Calculated properties

With r²SCAN, we obtain for a TiPt$_8$(100) slab (I4/mmm) (3 Pt termination above TiPt$_2$) a mean of the two principal surface stresses (tension positive) of 3.0 N/m.

Calculations on a vacancy on the O sublattice (V$_{O}$) in tetragonal yttrium oxyfluoride (P4/nmm) with DD-RSH-CAM (remark: further charges may be stable) yield a (-/2-) charge transition level above the VBM of 7.51 eV and a (-/2-) charge transition level below the CBM of 0.89 eV.